First-principles data

formula & symmetry & case & functional & remark & electron effective mass [m_0] & lab value \\
\hline
orthorhombic NaSbTe2 & No. 38 & P1 ordered phase, 50% dissimilar pairs & DFT (PBEsol) & doubtful: the gap is so narrow that the bands may be inverted & 0.09 & - \\
ScZrNO2 & I212121 & - & r2SCAN meta-GGA & - & 0.61 & - \\
triclinic C6H10Cl4N4Pt & No. 2 & external pressure of 1.5 GPa & MS0 & - & 2.52 & - \\
monoclinic GaLuO3 & No. 10 & - & AM05 & - & 0.45 & - \\
tetragonal KLaSn2O6 & No. 123 & - & PBEsol+D3(BJ) & - & 0.21 & - \\
orthorhombic InS (indium monosulfide) & No. 58 & -1.5% [100] uniaxial strain & HSE06 hybrid DFT & - & 0.41 & unstrained InS (orthorhombic, Pnnm): electron mass = 0.4 m_e \\
chalcopyrite copper aluminum diselenide & - & under biaxial strain of -1.5% in the (100) plane & optB86b-vdW+U & - & 0.14 & - \\
cubic potassium tantalate & - & under biaxial strain of -1% in the (110) plane & DFT-LDA & - & 0.37 & KTaO3 (Pm-3m): electron mass = 0.5 m_e (density-of-states, degenerate n-type, Schottky barrier tunnelling) \\
tetragonal silver gallium sulfide & - & under biaxial strain of -0.8% in the (110) plane & HSE06 hybrid DFT & - & 0.19 & - \\
rhombohedral K2CdSnCl6 & No. 146 & in the K2CdSnBr6 lattice & r²SCAN+D3(BJ) & doubtful & 0.50 & - \\
monoclinic SiBr4 (silicon tetrabromide) & No. 15 & external pressure of 8 GPa & r2SCAN meta-GGA & - & 1.23 & - \\
RbKCu2C4 & P-4m2 & at 4 GPa & rSCAN & - & 0.31 & - \\
tetragonal Ba3GeSe4 & No. 123 & - & r2SCAN meta-GGA & - & 0.24 & - \\
monoclinic C25H23NSe & No. 5 & - & PBEsol+D3 & doubtful & 2.81 & - \\
Ca2ScAgS4 & P2/m & +2.4% uniaxial strain along [100] & GLLB-SC & doubtful & 0.64 & - \\
trigonal AlGaN2 & No. 156 & -2.4% [11-20] uniaxial strain & HSE06 hybrid DFT & - & 0.27 & - \\
BaCaSbBr & R-3m & - & r2SCAN meta-GGA & - & 0.68 & - \\
triclinic MgSb4O8 & No. 2 & - & DFT-LDA & doubtful & 1.11 & - \\
monoclinic BiO2 (bismuth dioxide) & No. 15 & (001) plane strained biaxially by +3%, remaining dimensions unchanged & DFT (PBEsol) & - & 0.70 & - \\
Al4AsSb3 & R3m & - & TASK & - & 0.19 & - \\
monoclinic Mg3WN4 & No. 12 & under biaxial strain of -0.5% in the (001) plane & mBJ & - & 1.49 & - \\
orthorhombic Lu2Al3P3S3 & No. 25 & - & DFT (PBEsol) & - & 0.41 & - \\
Ca2MgO3 & P-3m1 & - & WC & - & 0.66 & - \\
rhombohedral La4Ti3O12 & No. 148 & - & DFT (PBEsol) & - & 1.60 & - \\
SrIn2O4 & Ama2 & - & r2SCAN meta-GGA & - & 0.33 & - \\
cubic barium titanate & No. 221 & external pressure of 12 GPa & DFT-LDA & - & 0.52 & BaTiO3 (P4mm): electron mass = 6.5 m_e (n-type) \\
triclinic C2H7N3O2 & No. 2 & - & HSE06+D3 & - & 3.16 & - \\
Ga2Al3AsSb4 & Cm & -1% uniaxial strain along [010] & HLE17 & - & 0.06 & - \\
Na2InBiI6 & R3 & +1% biaxial strain in the (0001) plane, other dimensions held & mBEEF & - & 0.87 & - \\
Pb6CdS7 & I4/mmm & - & r2SCAN meta-GGA & - & 0.26 & - \\
tetragonal Lu3O4Br & No. 123 & - & DFT (PBEsol) & - & 0.33 & - \\
hexagonal BaPdO3 & No. 194 & - & WC & - & 1.00 & - \\